DFT results

[PBEsol with a finer k-mesh on r²SCAN+rVV10 geometries] (001)-oriented polar orthorhombic HfO2 (space group Pca2_1) between short-circuited (110)-oriented tungsten electrodes, 8 cation planes thick, bcc W strained to fit the film, abrupt single-domain model, polarization counted from cubic fluorite, with 1/2 O removed for each outermost cation at its top interface (remark: not checked against measurements): energy difference between the polarities (polarized up minus down) = 0.21 J/m²
[PBEsol with a finer k-mesh on r²SCAN+rVV10 geometries] (001)-oriented polar orthorhombic Hf0.5Zr0.5O2 (space group Pca2_1) between short-circuited (110)-oriented tungsten electrodes, 8 cation planes thick, ordered alloy, bcc W strained to fit the film, abrupt single-domain model, polarization counted from cubic fluorite, with Sr in place of all the outermost cations and 1 O removed for each outermost cation at its top interface (remark: not checked against measurements; an energy is sensitive to the k-mesh): energy difference between the polarities (polarized up minus down) = 0.04 J/m²
[r²SCAN+rVV10] short-circuited capacitor of tetragonal P4mm PbTiO3(001) with Ni-terminated NiAl(001) electrodes, thickness 16 cation planes, TiO2 at the lower interface and PbO at the upper, CsCl-type NiAl electrodes at the film's in-plane lattice constant, abrupt interfaces, one domain (remark: not checked against measurements): energy difference between the polarities (polarized up minus down) = -0.60 J/m²